First-principles data

## BiIn2Se4I (Pnma)
r2SCAN+rVV10 shifted to the HSE06 gap results
calculated absorption onset energy minus bandgap: 0.07 eV
direct absorption edge (α = 10 μm⁻¹): 2.70 eV
589 nm absorption coefficient due to k-conserving transitions: 0.00 per μm
ideal solar cell efficiency for a 0.5 μm thick absorber with direct absorption only: 17.4 %

## monoclinic O8 Sr1 Ti4 (C2/m)
r2SCAN+U results
ΔE to next VB (same spin): 0.07 eV

## tetragonal Ac1 N1 Rh1 Si1 (P4/nmm)
DFT-r2SCAN results
CIELAB lightness L*: 59
color coordinate a*: -3
color parameter b*: -5
C*: 5

## tetragonal Co1 Fe2 In1 N1 (P4/mmm)
DFT-r2SCAN results
partial DOS of Fe 3d states at E_F per eV and Fe atom: 0.60
partial DOS of Co 3d states at E_F per eV and Co atom: 0.71
partial DOS of In 5s states at E_F per eV and In atom: 0.068
partial DOS of In 5p states at E_F per eV and In atom: 0.074
partial DOS of N 2p states at E_F per eV and N atom: 0.081

## La6FeAu2 (P21/c)
DFT-r2SCAN results
average volume per atom: 31.2 Å3/atom

## trigonal Cs1 Rb1 Te2 Tl2 (P-3m1)
r2SCAN+rVV10 results
mean net atomic charge of Cs from Bader analysis: 0.76 e
mean net atomic charge of Rb from Bader analysis: 0.76 e
mean net atomic charge of Tl from Bader analysis: 0.29 e
mean net atomic charge of Te from Bader analysis: -1.04 e

## LaFeCoSi2 (I-4m2)
DFT-HSE06 results
calculated band gap: 0.00 eV

## orthorhombic Ga1 Ir1 Nb2 (Pmmm)
DFT-r2SCAN results
ħω_p (intraband, unscreened): 5.74 eV
lowest bare plasma energy over all polarisations: 5.19 eV
lowest plasmon excitation energy: 19.47 eV
solar absorptance α_s (opaque): 41 %
daylight transmission at 10 nm thickness: 20 %
hyperbolic spectral bandwidth Δ(ħω): 0.00 eV